First-principles data

alpha-quartz O2Si, C–K defect pair (C_Si–K_i), charge state +1 by r²SCAN → average net Bader charge of 2 oxygen atoms at a distance of 1.3 Å from the defect centre -1.40 e, Bader effective charge of an individual O atom at a distance of 2.4 Å from the defect center -1.39 e, Bader effective charge of an individual O atom at a distance of 2.6 Å from the defect center -1.38 e, Bader effective charge of an individual Si atom at a distance of 2.6 Å from the defect center 3.23 e, Bader effective charge of an individual Si atom at a distance of 2.8 Å from the defect center 3.23 e, Bader effective charge of an individual O atom at a distance of 3.0 Å from the defect center -1.62 e
bulk ZnF2 (space group P42/mnm), etch reaction ZnF2(s) + HBr(g) → ZnFBr(g) + HF(g) by rev-vdW-DF2//r²SCAN+rVV10 (remark: only r2SCAN+rVV10 has a lab check's verdict) → overall reaction energy, normalised to the number of atoms removed 1.39 eV
perovskite phase of CaZrO3, P21/c phase, (111) film, biaxial strain of 0% by r²SCAN+rVV10 (remark: not checked against measurements) → effective co-ordination number of zirconium 6, largest Zr displacement magnitude u_max from ideal positions 0.00 Å, largest O displacement magnitude u_max from ideal positions 0.66 Å
amorphous Si3N4 surface with 4.3 NH2 nm⁻² and 4.3 NH nm⁻², 1,3-diisopropylimidazol-2-ylidene adsorbed, in-plane cell area 2.33 nm² by optB88-vdW//r²SCAN+rVV10 (remark: not checked against measurements; one patch of a glass that a learned potential made; the slab has a lower form) → molecular E_ads, negative for exothermic adsorption -1.28 eV
a-InGaZnO (In:Ga:Zn = 5:1:3), O atom (bonded to 3 In and 1 Zn at 2.00 to 2.19 Å), no defects, quench #1 by HSE06 on r²SCAN geometries (remark: such values missed their lab check; a learned potential made the glass) → ¹⁷O quadrupolar coupling constant C_Q -0.99 MHz
ZrN (space group Fm-3m), Si migration by the vacancy mechanism, on N's site, paired with a vacancy of N, rich limits set by the pure elements or spontaneous vacancies, ignoring other compounds by RPBE on r²SCAN geometries (remark: the same calculation in r2SCAN missed its lab check; diffusion in real samples may be far faster) → activation energy of diffusion with equilibrium vacancies, Zr-rich 3.05 eV, activation energy of diffusion with equilibrium vacancies, N-rich 5.02 eV
thermal ALD of Rh on Rh(211) using CpRh(butadiene) followed by N2H4, doses: 10 Pa for 2 s then 100 Pa for 10 s, with 5 s purges by a mean-field microkinetic model on r²SCAN+rVV10//rev-vdW-DF2 (worse than guessing on published processes) (remark: this model missed its lab check; every site acts as a step edge in the model; the precursor already loosens a ligand as it lands; the model has no sink for the precursor's carbon, so any that stays limits growth; the slab's lower magnetic state isn't used; no growth of Rh, with solid C favoured; that may be false, as this functional puts deposition too far uphill) → net Rh loading per cycle at T = 100 °C 0.00 atoms/nm²
Si–N bond cleavage in the silicon nitride cluster model Si(NH2)3-NH2 by F⁻ with NH4⁺ in aqueous solution, associative reaction path, 1 M etchant as a preformed complex, 3 added explicit waters by DLPNO-CCSD(T)/CBS//B3LYP-D4 plus ωB97M-V/SMD solvation (remark: this method missed its lab check; the change with temperature is unreliable; ωB97M-V's Si-N barriers are far below those from measured etch rates) → log10 of the pseudo-first-order Eyring rate constant per bond in s⁻¹ at 80 °C and 1 mol/L preassociated etchant 5.2
a-Ta2O5, one He atom, at the bottleneck of one simulation cell, within a ring of 5 Ta and 5 O, centered 1.88 Å from the nearest atom of the unperturbed glass, shortest contact He···O 2.15 Å by PBE0-D3(BJ) on r²SCAN+rVV10 geometries (remark: not checked against measurements; a learned potential made the glass) → percolation barrier for permeation through the glass, measured from the free gas 0.75 eV, diffusion energy barrier ΔE_diff (top of the easiest pathway through the glass, with the lowest-energy site as zero) 0.75 eV
a-InGaZnO (In:Ga:Zn = 10:1:1), O atom (bonded to 3 In at 2.06 to 2.19 Å), no defects, quench #2 by r²SCAN (remark: such values missed their lab check; a learned potential made the glass) → ¹⁷O quadrupolar coupling constant C_Q 5.84 MHz, quadrupolar asymmetry 0.39
otherwise H-passivated (110) surface of Si, band of the antisymmetric deformation of GeH3 bonded to Si (2 modes per cell) at the reacting site before the step GeH3* → GeH* + H2(g) (at two bonded surface atoms (Si-GeH3 and Si-H)), 1.3 nm² per periodic cell by GGA-PBEsol → intensity-weighted ⟨ν̃_harm⟩ 837 1/cm
cyclo[CH(O)CH2CH2CHCHCH2CH2CH](ads) + O(ads) → cyclo[CCH(O)CH2CH2CHCHCH2CH2](ads) + OH(ads) on Ir(111) by harmonic transition-state theory on r²SCAN+rVV10//rev-vdW-DF2 (remark: the same calculation in rev-vdW-DF2 missed its lab check on barriers) → log₁₀(k1/s⁻¹), forward step, per site with θ = 1 for each adsorbed reactant, T = 200 °C 1.1, log₁₀(k1/s⁻¹), forward step, per site with θ = 1 for each adsorbed reactant, T = 300 °C 3.3, log₁₀(k1/s⁻¹), forward step, per site with θ = 1 for each adsorbed reactant, T = 400 °C 4.8, log10 of the reverse reaction rate per site in s⁻¹ at unit coverages and 300 °C 0.0